Computed values

LaPdCuZn (#160), biaxially strained by -2.4% in the (11-20) plane / hybrid DFT (HSE06) (remark: doubtful) / strain energy: 9.439 meV atom⁻¹